DFT (r2SCAN) run on U2Os3Ga [P63/mmc] finished: E_form = -0.24 eV atom⁻¹
r2SCAN+rVV10 run on Ca3GeBr2 [Immm] finished: E_form = -1.51 eV atom⁻¹
vdW-DF3-opt2 run on KF3 [#140] finished: E_form = -1.59 eV atom⁻¹
DFT (r2SCAN) run on SrReCdH7 [Imm2] finished: E_form = -0.21 eV atom⁻¹